Simulation summary

transition-state theory on rev-vdW-DF2//r2SCAN+rVV10 (no better than guessing on published processes) predicts that the initial uptake of HfCl4 after the inhibitor (dimethylamino)trimethylsilane (100 Pa; a full layer wherever it stays) on bare W(110) versus amorphous Si3N4 with 4.3 NH2 and 4.3 NH per nm² (precursor at 10 Pa) (remark: this method missed its lab check on sticking probabilities; first steps on ideal surfaces, not a film's selectivity; one patch of a glass that a learned potential made; the slab has a lower form; this approach missed its lab check on selectivity; uptake on Si3N4 may be too high; uptake on W(110) is rough) has a log10(R_W(110)/R_Si3N4) for uptake at 150 °C of -7.6, a log10(R_W(110)/R_Si3N4) for uptake at 250 °C of -7.0 and a log10(R_W(110)/R_Si3N4) for uptake at 350 °C of -7.2.